Simulation summary

Nb6MoPd (Cmmm)
functional: r²SCAN
density of states within about 0.2 eV of the Fermi level: 0.734 states/eV per atom

trigonal Pb₃Cl₄Br₂ (P3̄m1)
functional: rev-vdW-DF2
calculated smallest direct gap: 3.046 eV